{"compound": "Nb3CN2", "space_group": "P-6m2", "system": "F substituting for N (site 2 of 3), 1 in 16", "method": "DFT-r2SCAN", "unit cell dimension a [Å]": 2.987, "unit cell dimension c [Å]": 17.29, "avg. dopant–NN distance (6 neighbors) [Å]": 2.327, "change in cell volume per atom [%]": 0.644}
{"compound": "tetragonal MnPt5P", "space_group": "P4/mmm", "method": "PBEsol+DMFT", "largest persistent d-electron local moment in the paramagnet [μB]": 4.169, "maximum equal-time d-shell moment [μB]": 4.244}